First-principles data

## rhombohedral K<sub>2</sub>MnSnF<sub>6</sub> (R-3)
r2SCAN+U results
energy separation to the next valence band of the same spin: 0.30 eV

## orthorhombic Na<sub>2</sub>CaRuO<sub>4</sub> (Imma)
r2SCAN results
energy separation to the next valence band of the same spin: 0.00 eV

## triclinic Na<sub>3</sub>MgRu<sub>2</sub>O<sub>6</sub> (P-1)
r2SCAN results
energy separation to the next valence band of the same spin: 0.11 eV

## triclinic Li<sub>2</sub>Fe<sub>2</sub>O(PO<sub>4</sub>)<sub>2</sub>F (P1)
r2SCAN+U results
energy separation to the next valence band of the same spin: 0.05 eV

## tetragonal Eu<sub>2</sub>Be<sub>2</sub>GeO<sub>7</sub> (P-42<sub>1</sub>m)
r2SCAN results
energy separation to the next valence band of the same spin: 0.00 eV

## trigonal Eu<sub>2</sub>GeI<sub>6</sub> (P-31m)
r2SCAN+rVV10 results
energy separation to the next valence band of the same spin: 0.00 eV
depth of the opposite-spin valence-band top below the VBM: 2.20 eV

## K3HgMn2Cl9 (P-3m1)
r2SCAN+U+rVV10 results
energy separation to the next valence band of the same spin: 0.00 eV

## monoclinic Cu<sub>2</sub>MnCl<sub>6</sub> (P2<sub>1</sub>/c)
r2SCAN+U results
energy separation to the next valence band of the same spin: 0.39 eV

## Li2PuAsN (I4/mcm)
r2SCAN results
energy separation to the next valence band of the same spin: 0.03 eV

## orthorhombic Rb<sub>2</sub>CoS<sub>2</sub> (Ibam)
r2SCAN+rVV10 results
energy separation to the next valence band of the same spin: 0.04 eV

## PbMnCl4 (I41/amd)
r2SCAN+U+rVV10 results
energy separation to the next valence band of the same spin: 0.01 eV

## double perovskite Ca<sub>2</sub>NiWO<sub>6</sub>
r2SCAN+U results
energy separation to the next valence band of the same spin: 0.00 eV